{"formula": "Fe3Re", "sg": "P6_3/mmc", "case": "(0001)-oriented surface, 4.0 Å thin film", "xc": "PBE", "remark": "doubtful: it includes the strain energy of another functional's geometry", "E_surf [J/m^2]": 2.80}